Simulation summary

Crystal	System	Functional	Remark	Result
amorphous In-Ga-Zn-O (In:Ga:Zn = 3:2:1)	metal atom (of those within 4 Å) whose 1s level changes most at interstitial H (charge +1)	HSE06 ΔSCF on r2SCAN geometries	not checked against measurements; a learned potential made the glass; without the cell's charged background, about 0.2 eV higher per unit of positive charge; some sites include a lasting rearrangement of the glass	average Ga 2p chemical shift at 16 gallium sites from the mean gallium binding energy in the defect-free film 0.19 eV; Ga 2p CLS (min. of 16 Ga sites, site BE minus average Ga BE in the defect-free film) -0.40 eV; Ga 2p core-level binding energy shift relative to the Ga average in the defect-free film (maximum over 16 sites where the atom is Ga) 0.68 eV; mean Ga 2p core-level binding-energy shift over the 12 sites bonded to 4 O (relative to the Ga mean in the defect-free film) 0.22 eV; mean Ga 2p core-level binding-energy shift over the 4 sites bonded to 5 O (relative to the Ga mean in the defect-free film) 0.11 eV; average In 3d chemical shift at 12 indium sites from the mean indium binding energy in the defect-free film 0.23 eV
monoclinic Ga₂O₃	In–H defect pair (In_Ga–Hᵢ), charge +1, on the Ga site with 6 O at 1.94 to 2.07 Å, atom: Ga with 4 O at 1.81 to 1.93 Å, 2.3 Å from the defect	r2SCAN ΔSCF	such values missed their lab check, which had only other elements	Ga 2p binding energy shift with respect to the corresponding site in the pristine bulk 0.80 eV; ΔEB(Ga 2p) relative to the perfect-crystal Ga site average 0.84 eV; initial-state component of the gallium 2p XPS chemical shift, referenced to the same crystallographic site in the defect-free host 0.80 eV; final-state contribution to the Ga 2p core-level shift relative to the same site in the perfect crystal 0.00 eV